1. In5AlP4As2 (space group Pm), Se substituting for P (site 3 of 4), 1 in 16: HSE06 (remark: doubtful) ΔE$_{sub}$ 0.5 eV
2. MgCd2Se3 (space group P1), Bi substituting for Se (site 1 of 6), 1 in 12: PBEsol ΔE$_{sub}$ 3.0 eV
3. Al$_2$ZnW (space group I$\bar{4}$m2), substitutional Ta impurity at the W site, 1 in every 9 substituted: LDA (remark: doubtful: it includes the strain energy of another functional's geometry) ΔE$_{sub}$ -0.2 eV
4. K2ScTlCl6 (space group R3), Sr substituting for K (site 1 of 2), 1 in 8: AM05 (remark: doubtful: it includes the strain energy of another functional's geometry) ΔE$_{sub}$ -0.1 eV
5. BiBaBS$_4$ (space group P$\bar{1}$), substitutional In impurity at the B site, 1 in every 6 substituted: optB88-vdW (remark: doubtful: it includes the strain energy of another functional's geometry) ΔE$_{sub}$ 1.2 eV
6. GeBiTe$_3$ (space group P$\bar{1}$), substitutional P impurity at the Ge site, 1 in every 6 substituted: PBEsol ΔE$_{sub}$ 0.6 eV
7. Bi$_2$SnPd$_6$ (space group Cm), substitutional Ga impurity at the Sn site, 1 in every 4 substituted: BEEF-vdW (remark: doubtful: it includes the strain energy of another functional's geometry) ΔE$_{sub}$ 0.2 eV
8. Cu$_5$Pt$_6$ (space group P1), substitutional Mn impurity at the Cu site (site 4 of 5), 1 in every 15 substituted: HSE06 (remark: doubtful: it includes the strain energy of another functional's geometry) ΔE$_{sub}$ -1.3 eV
9. Al$_8$CoHf$_2$ (space group P4/mmm), substitutional Zr impurity at the Hf site, 1 in every 8 substituted: PBEsol ΔE$_{sub}$ -0.4 eV
10. ZnCaBaSb$_2$ (space group Cmc2$_1$), substitutional Bi impurity at the Sb site (8-fold site), 1 in every 12 substituted: PET-OMat-S (machine-learned potential) ΔE$_{sub}$ 0.4 eV
11. B2 AlY, substitutional Sr impurity at the Y site, 1 in every 16 substituted: MS0 ΔE$_{sub}$ 1.1 eV
12. Nb2Te (space group C2/m), I substituting for Te (site 2 of 2), 1 in 12: BLYP (remark: doubtful: it includes the strain energy of another functional's geometry) ΔE$_{sub}$ 1.0 eV
13. wolframite-type nickel molybdate, substitutional Re impurity at the Ni site, 1 in every 4 substituted: HSE06 (remark: not the ground state; doubtful: it includes the strain energy of another functional's geometry) ΔE$_{sub}$ 2.0 eV
14. L12 titanium trialuminide (space group Pm$\bar{3}$m), substitutional vanadium impurity at the Ti site, 1 in every 8 substituted: r²SCAN+SOC (remark: doubtful: it includes the strain energy of another functional's geometry) ΔE$_{sub}$ 1.0 eV
15. Sc$_6$P$_2$S$_3$O (space group P$\bar{1}$), substitutional Se impurity at the P site, 1 in every 6 substituted: PET-MAD-S 1.6 (machine-learned potential) ΔE$_{sub}$ 0.0 eV
16. MoTa$_2$HfC$_3$ (space group R3m), substitutional Pb impurity at the Ta site (site 1 of 2), 1 in every 8 substituted: OFR2 (remark: doubtful: it includes the strain energy of another functional's geometry) ΔE$_{sub}$ 3.3 eV
17. YSi$_3$ (space group I4/mmm), substitutional Ta impurity at the Y site (site 1 of 2), 1 in every 8 substituted: r2SCAN ΔE$_{sub}$ 2.6 eV
18. Zr$_2$PS$_2$ (space group R$\bar{3}$m), substitutional I impurity at the S site, 1 in every 14 substituted: MACE-MPA-0 (machine-learned potential) (remark: doubtful: it includes the strain energy of another functional's geometry) ΔE$_{sub}$ 0.7 eV
19. Cu$_2$CaAs$_2$ (space group Cmme), substitutional Co impurity at the Cu site (5-fold site), 1 in every 12 substituted: r²SCAN+rVV10 ΔE$_{sub}$ -0.1 eV
20. MoW$_3$S$_5$Te$_3$ (space group P3m1), substitutional Sb impurity at the W site (site 1 of 3), 1 in every 9 substituted: SevenNet-0 (machine-learned potential) (remark: doubtful: it includes the strain energy of another functional's geometry) ΔE$_{sub}$ 2.1 eV
21. ε-Al$_8$Fe$_5$, substitutional Pd impurity at the Al site (12-fold site), 1 in every 16 substituted: HSE06 (remark: doubtful: it includes the strain energy of another functional's geometry) ΔE$_{sub}$ -1.5 eV
22. NbZr$_2$HfN$_4$ (space group P2/m), substitutional Cl impurity at the N site (next to 2 Hf, 1 Nb and 3 Zr), 1 in every 16 substituted: PBEsol (remark: doubtful: two programs disagree under PBEsol) ΔE$_{sub}$ 4.3 eV
23. Zn$_3$Cu$_4$ (space group I4/mmm), substitutional Mg impurity at the Zn site (next to 6 Cu and 8 Zn), 1 in every 15 substituted: PET-OMAD-S (machine-learned potential) ΔE$_{sub}$ 0.0 eV
24. MgZnS2 (space group P-4m2), Ga substituting for Mg, 1 in 8: PBEsol ΔE$_{sub}$ 2.8 eV